First-principles data

Ca2SnO4 (Cmce), electrons / r2SCAN + spin-orbit coupling / thermopower at 300 K for a doping level of 1e+18 cm⁻³: -387 μV/K / thermopower at 300 K for a doping level of 1e+19 cm⁻³: -198 μV/K / thermopower at 300 K for a doping level of 1e+20 cm⁻³: -61 μV/K
chalcopyrite BeSiAs2, n-type carriers / r2SCAN + spin-orbit coupling / thermopower at 300 K for a doping level of 1e+18 cm⁻³: -494 μV/K / thermopower at 300 K for a doping level of 1e+19 cm⁻³: -299 μV/K / thermopower at 300 K for a doping level of 1e+20 cm⁻³: -127 μV/K / thermopower at 300 K for a doping level of 1e+21 cm⁻³: -39 μV/K
Rh2O3(II)-type In2O3, n-type carriers / r2SCAN + spin-orbit coupling / thermopower at 300 K for a doping level of 1e+18 cm⁻³: -274 μV/K / thermopower at 300 K for a doping level of 1e+19 cm⁻³: -107 μV/K / thermopower at 300 K for a doping level of 1e+20 cm⁻³: -28 μV/K
CaRu2As2 (I4/mmm), n-type carriers / HSE06 + spin-orbit coupling / thermopower at 300 K for a doping level of 1e+18 cm⁻³: -1 μV/K / thermopower at 300 K for a doping level of 1e+19 cm⁻³: -1 μV/K / thermopower at 300 K for a doping level of 1e+20 cm⁻³: -1 μV/K / thermopower at 300 K for a doping level of 1e+21 cm⁻³: -1 μV/K